Simulation summary

CoMn in #166 was studied in PBE (remark: doubtful), where its mean density of states in a window of roughly ±0.2 eV centred on E_F equals 1.685 states/eV per atom and its average Fermi velocity equals 3.180 10⁵ m/s.

HfTiN2 in P4/nmm was studied in PBEsol, where its mean density of states in a window of roughly ±0.2 eV centred on E_F equals 0.387 states/eV per atom.

Within PBEsol, Ti₄CN₃ in #12 is found to have a mean density of states in a window of roughly ±0.2 eV centred on E_F of 0.359 states/eV per atom.

Within PBEsol, a (101̄0)-oriented surface of RhCo₂ in #164 (6.8 Å thick film) is found to have a mean density of states in a window of roughly ±0.2 eV centred on E_F of 1.384 states/eV per atom, a spin polarisation near the Fermi level of -43.24 % and a largest on-site spin moment of 1.999 μB.

Within revPBE, RhNiAl₂ in #123 is found to have a mean density of states in a window of roughly ±0.2 eV centred on E_F of 0.442 states/eV per atom and an average Fermi velocity of 4.447 10⁵ m/s.

A (101̄0)-oriented surface of Ti₂HfCN₂ in #164 (8.0 Å thick film) was studied in PBEsol, where its mean density of states in a window of roughly ±0.2 eV centred on E_F equals 0.403 states/eV per atom.

Within PBE, a (101)-oriented surface of PdPb₂ in #140 (11.3 Å thick film) is found to have a mean density of states in a window of roughly ±0.2 eV centred on E_F of 0.520 states/eV per atom.

Within PBEsol, a (112̄0)-oriented surface of HfZrTi₂N₄ in #166 (6.3 Å thick film) is found to have a mean density of states in a window of roughly ±0.2 eV centred on E_F of 0.537 states/eV per atom.